crystal; symmetry; functional; remark; result
Mg4HfN4; P-1, #2; r²SCAN; -; "vertical energy gap from the conduction band edge to the next band up 1.44 eV; minimum VB1–VB2 splitting over states near the VBM 0.21 eV; minimum eigenvalue of the hole effective-mass tensor 2.06 m₀; largest principal effective mass of holes 7.95 m₀; energy separation between the VBM and the opposite-spin valence band edge 0.00 eV; energy separation to the next band at the valence band maximum 0.32 eV"
Sr2OBr2; Ibam; r²SCAN; -; "vertical energy gap from the conduction band edge to the next band up 1.62 eV; minimum VB1–VB2 splitting over states near the VBM 0.06 eV; minimum eigenvalue of the hole effective-mass tensor 1.72 m₀; energy separation between the VBM and the opposite-spin valence band edge 0.00 eV; energy separation to the next band at the valence band maximum 0.22 eV"
ordered In0.5Al1.5O3; Pna2_1, #33; r²SCAN; -; "vertical energy gap from the conduction band edge to the next band up 1.93 eV; minimum VB1–VB2 splitting over states near the VBM 0.00 eV; minimum eigenvalue of the hole effective-mass tensor 3.86 m₀; largest principal effective mass of holes 18.15 m₀; energy separation between the VBM and the opposite-spin valence band edge 0.00 eV; energy separation to the next band at the valence band maximum 0.01 eV"
Ba2PbTiO6; Fm-3m, #225; r²SCAN; -; "vertical energy gap from the conduction band edge to the next band up 1.68 eV; minimum VB1–VB2 splitting over states near the VBM 0.00 eV; minimum eigenvalue of the hole effective-mass tensor 2.02 m₀; largest principal effective mass of holes 2.02 m₀; energy separation between the VBM and the opposite-spin valence band edge 0.00 eV; energy separation to the next band at the valence band maximum 0.00 eV"
Sn2Ge2SeS3; Pm, #6; r²SCAN; -; "vertical energy gap from the conduction band edge to the next band up 0.20 eV; minimum VB1–VB2 splitting over states near the VBM 0.20 eV; minimum eigenvalue of the hole effective-mass tensor 0.26 m₀; largest principal effective mass of holes 2.64 m₀; energy separation between the VBM and the opposite-spin valence band edge 0.00 eV; energy separation to the next band at the valence band maximum 0.57 eV"
LiAgGaAlO4; Pc, #7; r2SCAN+rVV10; -; "vertical energy gap from the conduction band edge to the next band up 4.04 eV; minimum VB1–VB2 splitting over states near the VBM 0.03 eV; minimum eigenvalue of the hole effective-mass tensor 0.81 m₀; largest principal effective mass of holes 8.20 m₀; energy separation between the VBM and the opposite-spin valence band edge 0.00 eV; energy separation to the next band at the valence band maximum 0.12 eV"
CaGaB2O5(OH); Pna21; r²SCAN; -; "vertical energy gap from the conduction band edge to the next band up 0.98 eV; minimum VB1–VB2 splitting over states near the VBM 0.00 eV; minimum eigenvalue of the hole effective-mass tensor 4.47 m₀; energy separation between the VBM and the opposite-spin valence band edge 0.00 eV; energy separation to the next band at the valence band maximum 0.02 eV"
KAgGaAlO4; P21; r2SCAN+rVV10; -; "vertical energy gap from the conduction band edge to the next band up 3.52 eV; minimum VB1–VB2 splitting over states near the VBM 0.01 eV; minimum eigenvalue of the hole effective-mass tensor 3.37 m₀; largest principal effective mass of holes 19.17 m₀; energy separation between the VBM and the opposite-spin valence band edge 0.00 eV; energy separation to the next band at the valence band maximum 0.12 eV"
olivine-type Mg2GeS4; -; r2SCAN+rVV10; -; "vertical energy gap from the conduction band edge to the next band up 0.30 eV; minimum VB1–VB2 splitting over states near the VBM 0.00 eV; minimum eigenvalue of the hole effective-mass tensor 1.03 m₀; largest principal effective mass of holes 2.36 m₀; energy separation between the VBM and the opposite-spin valence band edge 0.00 eV; energy separation to the next band at the valence band maximum 0.05 eV"
fluorite-type strontium dibromide; -; r²SCAN; -; "vertical energy gap from the conduction band edge to the next band up 0.85 eV; minimum VB1–VB2 splitting over states near the VBM 0.25 eV; minimum eigenvalue of the hole effective-mass tensor 0.90 m₀; largest principal effective mass of holes 0.90 m₀; energy separation between the VBM and the opposite-spin valence band edge 0.00 eV; energy separation to the next band at the valence band maximum 0.44 eV"
SrAl2GeO6; P2_1/c, #14; r²SCAN; -; "vertical energy gap from the conduction band edge to the next band up 1.88 eV; minimum VB1–VB2 splitting over states near the VBM 0.00 eV; minimum eigenvalue of the hole effective-mass tensor 5.25 m₀; largest principal effective mass of holes 9.15 m₀; energy separation between the VBM and the opposite-spin valence band edge 0.00 eV; energy separation to the next band at the valence band maximum 0.15 eV"
Sr2CoSbO6; P-1, #2; r2SCAN+U; -; "vertical energy gap from the conduction band edge to the next band up 0.07 eV; minimum VB1–VB2 splitting over states near the VBM 0.00 eV; minimum eigenvalue of the hole effective-mass tensor 1.05 m₀; largest principal effective mass of holes 5.28 m₀; energy separation between the VBM and the opposite-spin valence band edge 0.00 eV; energy separation to the next band at the valence band maximum 0.12 eV"
K2HfSi3O9·H2O; P212121; r²SCAN; -; "vertical energy gap from the conduction band edge to the next band up 0.97 eV; minimum VB1–VB2 splitting over states near the VBM 0.00 eV; minimum eigenvalue of the hole effective-mass tensor 4.02 m₀; largest principal effective mass of holes 33.55 m₀; energy separation between the VBM and the opposite-spin valence band edge 0.00 eV; energy separation to the next band at the valence band maximum 0.01 eV"
Bi2HfO4Se; P2_1/c, #14; r2SCAN+rVV10; -; "vertical energy gap from the conduction band edge to the next band up 0.34 eV; minimum VB1–VB2 splitting over states near the VBM 0.00 eV; minimum eigenvalue of the hole effective-mass tensor 0.41 m₀; largest principal effective mass of holes 43.61 m₀; energy separation between the VBM and the opposite-spin valence band edge 0.00 eV; energy separation to the next band at the valence band maximum 0.00 eV"
SrAg2GeS4; I-42m, #121; r²SCAN; -; "vertical energy gap from the conduction band edge to the next band up 2.04 eV; minimum VB1–VB2 splitting over states near the VBM 1.61 eV; minimum eigenvalue of the hole effective-mass tensor 0.39 m₀; largest principal effective mass of holes 1.06 m₀; energy separation between the VBM and the opposite-spin valence band edge 0.00 eV; energy separation to the next band at the valence band maximum 1.77 eV"
Ra2PbTiO6; Amm2; r²SCAN; -; "vertical energy gap from the conduction band edge to the next band up 3.02 eV; minimum VB1–VB2 splitting over states near the VBM 0.02 eV; minimum eigenvalue of the hole effective-mass tensor 1.51 m₀; largest principal effective mass of holes 2.92 m₀; energy separation between the VBM and the opposite-spin valence band edge 0.00 eV; energy separation to the next band at the valence band maximum 0.05 eV"
Cd2AsBr; I-42d, #122; r2SCAN+rVV10; -; "vertical energy gap from the conduction band edge to the next band up 2.18 eV; minimum VB1–VB2 splitting over states near the VBM 0.00 eV; minimum eigenvalue of the hole effective-mass tensor 1.05 m₀; largest principal effective mass of holes 1.06 m₀; energy separation between the VBM and the opposite-spin valence band edge 0.00 eV; energy separation to the next band at the valence band maximum 0.18 eV"
Ag2Zn2SiO5; C2; r²SCAN; or more; vertical energy gap from the conduction band edge to the next band up 5.00 eV
monoclinic sodium metathioantimonite; C2/c, #15; r2SCAN+rVV10; -; "vertical energy gap from the conduction band edge to the next band up 0.14 eV; minimum VB1–VB2 splitting over states near the VBM 0.82 eV; minimum eigenvalue of the hole effective-mass tensor 0.23 m₀; largest principal effective mass of holes 0.84 m₀; energy separation between the VBM and the opposite-spin valence band edge 0.00 eV; energy separation to the next band at the valence band maximum 0.90 eV"
Bi2CoMnO6; C2/c, #15; r2SCAN+U; -; "vertical energy gap from the conduction band edge to the next band up 0.72 eV; minimum VB1–VB2 splitting over states near the VBM 0.00 eV; minimum eigenvalue of the hole effective-mass tensor 2.39 m₀; largest principal effective mass of holes 5.81 m₀; energy separation between the VBM and the opposite-spin valence band edge 0.06 eV; energy separation to the next band at the valence band maximum 0.14 eV"
Bi2HfO4S; Pc, #7; r2SCAN+rVV10; -; "vertical energy gap from the conduction band edge to the next band up 0.24 eV; minimum VB1–VB2 splitting over states near the VBM 0.00 eV; minimum eigenvalue of the hole effective-mass tensor 0.48 m₀; largest principal effective mass of holes 35.22 m₀; energy separation between the VBM and the opposite-spin valence band edge 0.00 eV; energy separation to the next band at the valence band maximum 0.00 eV"
AgCd2AlS4; I-42m; r²SCAN; -; "vertical energy gap from the conduction band edge to the next band up 1.72 eV; minimum VB1–VB2 splitting over states near the VBM 0.20 eV; minimum eigenvalue of the hole effective-mass tensor 1.69 m₀; largest principal effective mass of holes 4.93 m₀; energy separation between the VBM and the opposite-spin valence band edge 0.00 eV; energy separation to the next band at the valence band maximum 0.90 eV"
K2TiTeO6; Fm-3m; r²SCAN; -; "vertical energy gap from the conduction band edge to the next band up 0.93 eV; minimum VB1–VB2 splitting over states near the VBM 0.00 eV; minimum eigenvalue of the hole effective-mass tensor 1.86 m₀; largest principal effective mass of holes 1.86 m₀; energy separation between the VBM and the opposite-spin valence band edge 0.00 eV; energy separation to the next band at the valence band maximum 0.00 eV"
GaAlO3; R3c; r²SCAN; -; "vertical energy gap from the conduction band edge to the next band up 3.14 eV; minimum VB1–VB2 splitting over states near the VBM 0.00 eV; minimum eigenvalue of the hole effective-mass tensor 1.86 m₀; largest principal effective mass of holes 2.62 m₀; energy separation between the VBM and the opposite-spin valence band edge 0.00 eV; energy separation to the next band at the valence band maximum 0.21 eV"